First-principles data

1. Ag₂CuSn (P3m1), at p = 7.5 GPa: DFT-LDA (remark: doubtful) Fermi-surface average of vF 9.409 10⁵ m/s
2. AgGaSeTe (P4mm), cell parameters taken from InGaSeTe: optB86b-vdW Fermi-surface average of vF 5.665 10⁵ m/s